## Nb5W2 (100) (I4/mmm, No. 139), 6.4 Å film
r²SCAN+SOC results
electronic density of states near the Fermi level (within about 0.2 eV): 1.090 states/eV per atom

## VW3 (110) (Fm-3m, No. 225), 4.4 Å film
DFT-LDA results
remark: doubtful
electronic density of states near the Fermi level (within about 0.2 eV): 1.163 states/eV per atom

## UIr2Ge2 (P4/nmm, No. 129)
vdW-DF2 results
remark: not the ground state
electronic density of states near the Fermi level (within about 0.2 eV): 1.280 states/eV per atom
spin polarisation of the electronic states near the Fermi level: 54.05 %
max. atomic spin moment ms: 2.139 μB

## LaPtGa2, (001) film, about 9 Å thick (on the ordered crystal's own axes), with Sn for the outermost Ga
HSE06 hybrid DFT results
electronic density of states near the Fermi level (within about 0.2 eV): 0.600 states/eV per atom

## Nb5Mo4Co (P4/mmm), (110) surface, 9.0 Å film
HSE06 hybrid DFT results
electronic density of states near the Fermi level (within about 0.2 eV): 0.585 states/eV per atom
spin polarisation of the electronic states near the Fermi level: -5.91 %
max. atomic spin moment ms: 1.949 μB

## Zr2WVC4, (11-20) film, about 8 Å thick
HSE06 hybrid DFT results
electronic density of states near the Fermi level (within about 0.2 eV): 0.245 states/eV per atom

## Cu2ZnAl2 (100) (Pmmn, No. 59), 4.1 Å film
r²SCAN+rVV10 results
remark: doubtful
electronic density of states near the Fermi level (within about 0.2 eV): 0.431 states/eV per atom

## TaPtZn2 (110) (P4mm, No. 99), 6.0 Å film
HSE06 hybrid DFT results
electronic density of states near the Fermi level (within about 0.2 eV): 0.384 states/eV per atom

## Nb2Fe (100) (I4/mcm, No. 140), 12.0 Å film
DFT (PBEsol) results
electronic density of states near the Fermi level (within about 0.2 eV): 1.168 states/eV per atom

## ScAgSn (11-20) (P-6m2, No. 187), 9.3 Å film
DFT (PBEsol) results
electronic density of states near the Fermi level (within about 0.2 eV): 0.818 states/eV per atom

## ScGe (101) (I41/amd, No. 141), 7.6 Å film
HISS results
electronic density of states near the Fermi level (within about 0.2 eV): 0.428 states/eV per atom

## La2Pd6In (P-3m1), (10-11) surface, 7.7 Å film
SG4 results
electronic density of states near the Fermi level (within about 0.2 eV): 0.390 states/eV per atom

## Y2InSn2 (100) (P4/mbm, No. 127), 3.9 Å film
r²SCAN+D3(BJ)-ATM results
remark: doubtful
electronic density of states near the Fermi level (within about 0.2 eV): 0.887 states/eV per atom

## Hf4MoGe3 (101) (I4/mcm, No. 140), 4.7 Å film
r2SCAN meta-GGA results
electronic density of states near the Fermi level (within about 0.2 eV): 0.697 states/eV per atom

## BaRhIrSn2 (I-4m2, No. 119)
DFT-LDA results
electronic density of states near the Fermi level (within about 0.2 eV): 0.456 states/eV per atom

## Rh5Cu (C2/m), (010) surface, 7.5 Å film
r²SCAN+D3(BJ)-ATM results
electronic density of states near the Fermi level (within about 0.2 eV): 1.656 states/eV per atom

## Zr2PdAl (P4/mmm), (110) surface, 4.2 Å film
r²SCAN+D3(BJ) results
electronic density of states near the Fermi level (within about 0.2 eV): 1.393 states/eV per atom

## HfNiSi3 (Cmmm, No. 65)
DFT (PBEsol) results
electronic density of states near the Fermi level (within about 0.2 eV): 0.203 states/eV per atom

## Fe5Pt4Ni (Pmmm)
DFT (PBEsol) results
electronic density of states near the Fermi level (within about 0.2 eV): 0.647 states/eV per atom
spin polarisation of the electronic states near the Fermi level: -34.85 %
polycrystalline shear modulus in the Voigt-Reuss-Hill approximation: 104.6 GPa
Hill-averaged Young's modulus: 272.3 GPa
max. atomic spin moment ms: 2.877 μB
ν_VRH: 0.301

## Pt2Pd3Zn2, (100) film, about 13 Å thick (on the ordered crystal's own axes), with Cu for the outermost Pd
HSE06 hybrid DFT results
electronic density of states near the Fermi level (within about 0.2 eV): 0.288 states/eV per atom

## Al, (10-11) film, about 11 Å thick, with Co for the outermost Al
BEEF-vdW results
electronic density of states near the Fermi level (within about 0.2 eV): 0.493 states/eV per atom

## Pt4PdNi5 (P4/mmm), (110) surface, 7.6 Å film
r2SCAN meta-GGA results
electronic density of states near the Fermi level (within about 0.2 eV): 1.008 states/eV per atom
spin polarisation of the electronic states near the Fermi level: -60.03 %
max. atomic spin moment ms: 1.132 μB

## Sr2Ni3 (Immm), (100) surface, 4.2 Å film
MGGAC results
electronic density of states near the Fermi level (within about 0.2 eV): 1.374 states/eV per atom

## BaAg3In (100) (I4mm, No. 107), 10.0 Å film
r²SCAN+SOC results
electronic density of states near the Fermi level (within about 0.2 eV): 0.379 states/eV per atom

## Zr3NbC2N2 (P-6m2)
HSE06 hybrid DFT results
electronic density of states near the Fermi level (within about 0.2 eV): 0.309 states/eV per atom

## LaSc2Ni (P4/mmm), (110) surface, 11.4 Å film
HSE06 hybrid DFT results
electronic density of states near the Fermi level (within about 0.2 eV): 0.971 states/eV per atom

## Au3Ag8 (100) (C2/m, No. 12), 4.4 Å film
HSE06 hybrid DFT results
remark: doubtful
electronic density of states near the Fermi level (within about 0.2 eV): 0.275 states/eV per atom

## Rh2NiAl (Fm-3m), (110) surface, 6.2 Å film
HISS results
electronic density of states near the Fermi level (within about 0.2 eV): 0.280 states/eV per atom
spin polarisation of the electronic states near the Fermi level: -33.40 %
max. atomic spin moment ms: 1.426 μB

## CoPt4Ni (110) (P4/mmm, No. 123), 7.7 Å film
HSE06 hybrid DFT results
electronic density of states near the Fermi level (within about 0.2 eV): 0.303 states/eV per atom
spin polarisation of the electronic states near the Fermi level: 15.43 %
max. atomic spin moment ms: 2.523 μB

## AuAsTe (100) (C2/m, No. 12), 11.8 Å film
MS0 results
electronic density of states near the Fermi level (within about 0.2 eV): 0.449 states/eV per atom

## Y3Pt2AuZn3 (P-62m)
OFR2 results
electronic density of states near the Fermi level (within about 0.2 eV): 0.684 states/eV per atom

## PuPt2Si2 (P4/nmm, No. 129)
DFT-LDA results
remark: not the ground state
electronic density of states near the Fermi level (within about 0.2 eV): 2.344 states/eV per atom
spin polarisation of the electronic states near the Fermi level: 77.48 %
max. atomic spin moment ms: 4.909 μB